Simulation summary

A C atom (bonded to 2 C and S, and to W of the surface) of intact adsorbed PhSH on bare (110)-oriented tungsten surface (areal coverage of 0.88 per square nanometer) was studied in RPBE ΔSCF on r2SCAN+rVV10 geometries (remark: its lab check passed, but had no case like this; at best metastable, as a reacted form is lower), where its BE(C 1s) relative to the Fermi edge with single-line experimental calibration equals 284.70 eV.
An interstitial As atom in zincblende Ge0.5Si0.5 (F-43m, cubic) was studied in HSE, where its nearest-neighbor As-Ge distance (charge state +1) equals 2.42 angstrom, its nearest-neighbor As-Ge distance (charge state 0) equals 2.33 angstrom and its nearest-neighbor As-Si distance (charge state -1) equals 2.21 angstrom.
A C atom (bonded to 3 C) of gaseous benzaldehyde (isolated molecule) was studied in RPBE ΔSCF on r2SCAN+rVV10 geometries, where its C 1s core-electron binding energy (CEBE) relative to vacuum after calibration to a single measured line equals 290.66 eV and its C 1s XPS peak shift in binding energy, referenced to C with 4 bonded H neighbours in CH4 vapour equals -0.18 eV.
Within HSE06 on r2SCAN geometries, Cr in an interstitial site at the coherent twin boundary with (111) twin plane in elemental silicon (Si) (Fd-3m, cubic) (defect charge of +1) (remark: not checked against measurements) is found to have a segregation energy at the lowest-energy site in the fault (negative = bound) of -0.010 eV.